Calculated properties

Formula	Symmetry	Functional	Result
CuCo(SO4)2	P21/c	r2SCAN+U	effective mass of holes in the [10−1] direction 1.8 m_e; valence-band hole effective mass at an angle of 22° to the reciprocal axis a* 4.1 m_e
C4H4N2	Pna21	r2SCAN+rVV10	hole effective mass along b 7.5 m_e; a-axis hole mass mh,a 7.5 m_e; m*h,∥c 18 m_e
M'-europium orthotantalate	-	DFT-r2SCAN	valence-band hole effective mass at an angle of 14° to the reciprocal axis a* 4.3 m_e; mh* (14° from c) 16 m_e; hole effective mass along b 36 m_e
cesium ferrate	Pnma, No. 62	r2SCAN+U	hole effective mass along b 8.0 m_e; a-axis hole mass mh,a 17 m_e; m*h,∥c 24 m_e
C18H30Cl2O2P2PtS2	P-1, No. 2	r2SCAN+rVV10	effective hole mass along a direction tilted 8° from the normal to the a–b plane 1.5 m_e; effective hole mass 3° away from the [110] direction 5.9 m_e; effective hole mass 7° away from the [1−10] direction 38 m_e
CaTe2O5	P21/c, No. 14	DFT-r2SCAN	valence-band hole effective mass at an angle of 19° to the reciprocal axis a* 4.0 m_e; mh* (19° from c) 5.1 m_e; hole effective mass along b 6.5 m_e
NH4NaS	R-3m, No. 166	r2SCAN+rVV10	mh* (ab plane) 4.6 m_e; m*h,∥c 3.9 m_e
Ag2PO4	P-1, No. 2	DFT-r2SCAN	effective hole mass 18° away from the [1−11] direction 1.4 m_e; effective hole mass 11° away from the [10−1] direction 6.3 m_e; effective hole mass 23° away from the [110] direction 25 m_e
CsMn4O8	C2/m, No. 12	r2SCAN+U	mh* (11° from a) 1.8 m_e; hole effective mass along b 1.8 m_e; effective hole mass along a direction tilted 11° from the normal to the a–b plane 17 m_e
Rb2(HF)(BF4)F	Cm, No. 8	DFT-r2SCAN	mh* (3° from a) 15 m_e; hole effective mass along b 16 m_e
Sr4SnO6	R-3c	DFT-r2SCAN	mh* (ab plane) 7.7 m_e; m*h,∥c 6.0 m_e
Sr2PtO4	Cmce	DFT-r2SCAN	m*h,∥c 1.1 m_e; a-axis hole mass mh,a 1.5 m_e